Formula & System & Theory & Remark & Shortest edge of the pseudocubic cell [Å] & Middle edge of the pseudocubic cell [Å] & Longest edge of the pseudocubic cell [Å] \\
\hline
P21/c monoclinic phase of ZrO$_2$ with Er dopants at 6.25% of cation sites and charge-neutralizing O vacancies at 1.56% of sites & in-plane cell vectors of the polar phase's (001) plane scaled by -2% biaxial strain, own orientation of lowest energy, one special quasi-random Zr$_{30}$Er$_2$O$_{63}$ cell & LDA & not checked against measurements & 4.930 & 5.115 & 5.351 \\
Ge-doped m-Hf$_{0.5}$Zr$_{0.5}$O$_2$ (P21/c), 9.38 cat% Ge & fully relaxed, single Zr$_{15}$Hf$_{14}$Ge$_3$O$_{64}$ SQS & HSE06 & not checked against measurements & 5.105 & 5.115 & 5.356 \\
Ga-substituted Pbca HfO$_2$ (antipolar orthorhombic), Ga/(all cations) = 18.8%, compensating O vacancy site fraction = 4.69% & fully relaxed, single Hf$_{26}$Ga$_6$O$_{61}$ SQS & LDA & not checked against measurements & 4.939 & 4.982 & 5.116 \\
polar orthorhombic HfO$_2$ (space group 29) with cation-site Mg at 3.12% and compensating O vacancies on 1.56% of the O sublattice & in-plane cell vectors of the polar phase's (001) plane scaled by -3% biaxial strain, own orientation of lowest energy, one special quasi-random Hf$_{31}$MgO$_{63}$ cell & r2SCAN+rVV10 & not checked against measurements & 4.865 & 5.066 & 5.282 \\
polar orthorhombic ZrO$_2$ (space group 29) with cation-site Y at 6.25% and compensating O vacancies on 1.56% of the O sublattice & in-plane cell vectors of the polar phase's (001) plane scaled by -3% biaxial strain, own orientation of lowest energy, one special quasi-random Zr$_{30}$Y$_2$O$_{63}$ cell & r²SCAN & not checked against measurements & 4.935 & 5.137 & 5.358 \\
antipolar orthorhombic (Pbca) ZrO2 with Ta on 12.5% of the cation sites and N on 6.25% of the anion sites & stress-free, one quasi-random Zr28Ta4O60N4 cell & GGA-PBEsol & not checked against measurements & 5.002 & 5.063 & 5.230 \\
cation-anion co-doped HfO$_2$ (La on 6.25% of metal sites, F on 3.12% of anion sites) in the antipolar orthorhombic Pbca phase & fully relaxed, single Hf$_{30}$La$_2$O$_{62}$F$_2$ SQS & r²SCAN & not checked against measurements & 5.057 & 5.115 & 5.256 \\
La/Al co-doped Hf$_{0.5}$Zr$_{0.5}$O$_2$ (3.12/3.12 cat.%, antipolar o-phase, Pbca) with 1.56% of its O sites vacant for charge balance & fully relaxed, single Hf$_{15}$Zr$_{15}$LaAlO$_{63}$ SQS & r2SCAN+rVV10 & not checked against measurements & 5.012 & 5.074 & 5.233 \\
polar orthorhombic (Pca21) HfO$_2$ & epitaxially strained to the (101) plane of the polar phase at -1% biaxial strain, in its own lowest-energy orientation & GGA-PBEsol & not checked against measurements & 4.968 & 5.038 & 5.227 \\
monoclinic polymorph of HfO$_2$ (P21/c) with 75% overall cation-site Zr occupancy built up by filling adjacent cation layers in turn parallel to the bc plane of the polar phase & supercell of Zr$_{24}$Hf$_8$O$_{64}$, σ$_{ij}$ = 0 for all components & r²SCAN & - & 5.143 & 5.215 & 5.321 \\
m-phase Hf$_{0.5}$Zr$_{0.5}$O$_2$ with P21/c symmetry & in-plane cell vectors of the polar phase's (101) plane scaled by +2% biaxial strain, own orientation of lowest energy, one special quasi-random Hf$_{16}$Zr$_{16}$O$_{64}$ cell & LDA & not checked against measurements & 4.971 & 5.046 & 5.097 \\
antipolar orthorhombic (Pbca) Hf$_{0.5}$Zr$_{0.5}$O$_2$ doped with 25 cat.% Ge & fully relaxed, single Hf$_{12}$Zr$_{12}$Ge$_8$O$_{64}$ SQS & r2SCAN+rVV10 & not checked against measurements & 4.974 & 5.053 & 5.175 \\